Calculated properties

r²SCAN+rVV10 gives Ca2TeBr2 (space group P-3m1) a VB1–VB2 splitting of 0.00 eV. r²SCAN+rVV10 predicts that ordered Rb0.5K1.5S (space group Pmc21, no. 26) has a VB1–VB2 splitting of 0.01 eV. r²SCAN+rVV10 gives Fr2RbYBr6 (space group Fm-3m) a VB1–VB2 splitting of 0.00 eV. r²SCAN+rVV10 gives Ag3I2Cl (space group P3m1) a VB1–VB2 splitting of 0.00 eV. r²SCAN+rVV10 predicts that YTl2KBr6 (space group R3, no. 146) has a VB1–VB2 splitting of 0.08 eV. r²SCAN predicts that cubic calcium hexafluorozirconate (space group Fm-3m, no. 225) has a VB1–VB2 splitting of 0.00 eV. r²SCAN+rVV10 predicts that Ca3PI3 (space group I4132, no. 214) has a VB1–VB2 splitting of 0.00 eV. r²SCAN+rVV10 predicts that Ag2CeCs2S4 (space group C2/m, no. 12) has a VB1–VB2 splitting of 0.17 eV. r²SCAN gives BaPd2S3 (space group P41212) a VB1–VB2 splitting of 0.05 eV. r²SCAN+rVV10 predicts that SbF5 (space group C2/c) has a VB1–VB2 splitting of 0.00 eV. r²SCAN+rVV10 gives Zn2Rb2AsP (space group P-6m2, no. 187) a VB1–VB2 splitting of 0.00 eV. r²SCAN+rVV10 predicts that C12H10Cl2N2 (space group P21/c, no. 14) has a VB1–VB2 splitting of 0.00 eV. r²SCAN+rVV10 gives C19H18ClNO (space group P-1, no. 2) a VB1–VB2 splitting of 0.05 eV. r²SCAN+rVV10 predicts that C18H42B20 (space group P-1, no. 2) has a VB1–VB2 splitting of 0.01 eV. r²SCAN+rVV10 gives C14H14N4 (space group P-1, no. 2) a VB1–VB2 splitting of 0.00 eV. r²SCAN+rVV10 predicts that CeK2I2Cl4 (space group C2/m, no. 12) has a VB1–VB2 splitting of 0.01 eV. r²SCAN+rVV10 gives PbBi2Po4 (space group R-3m) a VB1–VB2 splitting of 0.27 eV. r²SCAN+rVV10 gives ammonium hexachloropalladate (space group P21/c, no. 14) a VB1–VB2 splitting of 0.00 eV. r²SCAN predicts that BaNd2BeO5 (space group P21/c) has a VB1–VB2 splitting of 0.02 eV. r²SCAN+rVV10 gives C18H34MgN4O14 (space group P-1, no. 2) a VB1–VB2 splitting of 0.14 eV. r²SCAN predicts that Sn2Mg2BaO7 (space group I4/mmm, no. 139) has a VB1–VB2 splitting of 0.00 eV. r²SCAN+rVV10 predicts that Al5CuTe8 (space group P-42m, no. 111) has a VB1–VB2 splitting of 0.00 eV. r²SCAN+rVV10 gives BaAgNbS4 (space group P21/m) a VB1–VB2 splitting of 0.00 eV. r²SCAN+rVV10 predicts that Au2GaAlSe4 (space group I-4) has a VB1–VB2 splitting of 0.22 eV.